crystal & space group & system & method & remark & result \\
\hline
Cd2ZnSeTe2 & No. 8 & (0 1 0) face, 8.8 Å film & DFT-LDA & doubtful: it includes the strain energy of another functional's geometry & surface energy per unit area 0.44 J m⁻² \\
CdZn3S3Se & No. 156 & point defect V_Zn⁰ (site 5 of 6), 48-atom cell & DD-RSH-CAM & doubtful: the moment doesn't fit the electron count, so bands are partly filled on this k-mesh & calculated largest spacing between adjacent energy levels near the Fermi level 1.915 eV; calculated gap between the highest occupied and lowest unoccupied levels 0.000 eV; cell spin magnetic moment 1 Bohr magnetons; maximum spin magnetic moment on a single atom 0.494 Bohr magnetons \\